DFT results

a-Al2O3 (7.2 OH/nm²), surface Al atom (bonded to 5 O, and to N of the adsorbate; 1.9 Å below the adsorbate-free surface's top heavy atom) beside intact adsorbed NH3, coverage 0.90 per nm²
functional: r²SCAN ΔSCF on r²SCAN+rVV10 geometries
remark: one small patch, and a learned potential made the glass; the surface is metastable, as it has a lower form; its calibration, in a metal, may not carry over
Al 2p3/2 XPS binding energy referred to the vacuum level of the surface before adsorption and calibrated to a single measured peak: 79.84 eV

bare (110) face of RuAl, Al atom (in AlCl2; bonded to 2 Cl, and to 2 Ru of the surface) of reacted AlCl3 (split into AlCl2 (on Ru) and Cl (on Al and Ru)), coverage 1.00 per nm²
functional: r²SCAN ΔSCF on r²SCAN+rVV10 geometries
remark: its lab check passed, but had no case like this; its calibration, in a metal, may not carry over; other products may be lower
Al 2p3/2 BE (vs. E_F, one-point calibration to experiment): 73.34 eV